| formula | space group | system | functional | result |
|---|---|---|---|---|
| orthorhombic ZrPd6Ga | Amm2 | +1% biaxial strain in the (001) plane | PET-OMAD-S (machine-learned potential) | volume 15.2 Å^3/atom |
| monoclinic Cu2Ni2TeO6 | C2/m | - | HSE06 | theoretical band-gap energy 0.00 eV |
| CuCo5 | Cmmm | +0.75% biaxial strain in the (100) plane | PBEsol | theoretical band-gap energy 0.00 eV |
| Sr2CuO2ClBr | I4mm | - | GAM | volume 20.4 Å^3/atom |